formula, symmetry, case, method, remark, ⁶⁹Ga isotropic hyperfine coupling [MHz], Ga-69 dipolar hyperfine constant A_dip (A∥ = A_iso + 2A_dip) [MHz]
GaN, -, "pair made of Mg substituting for Ga and a F interstitial, charge -1, spin 1/2, about Cs symmetry, nucleus: Ga with 4 N at 1.94 to 1.95 Å, 4.15 Å from the atom with the most spin, mean of 2 alike", DD-PBE0 on HSE06 geometries, the isotropic part lacks core polarization, -2.67, 1.75
beta-Ga2O3, C2/m, "pair made of Fe substituting for Ga and a Li interstitial, charge +1, spin 5/2, on the Ga site with 6 O at a mean 2.00 Å, about C1 symmetry, nucleus: Ga with 4 O at 1.83 to 1.86 Å, 3.3 Å from the atom with the most spin", r2SCAN on HSE06 geometries, the isotropic part lacks core polarization; in a test radical the isotropic part was over 25% off the all-electron value, 6.68, 0.85